DFT results

SOGGA gives the (100) surface plane of WNiAl intermetallic (Cmmm) (slab thickness = 8.1 Å) a mean density of states in a window of roughly ±0.2 eV centred on EF of 0.903 states/eV per atom.